Calculations on YNbMo2 [P2/m] with PBEsol yield a mean bond length between the Y site and its 14 nearest neighbours of 3.126 Å.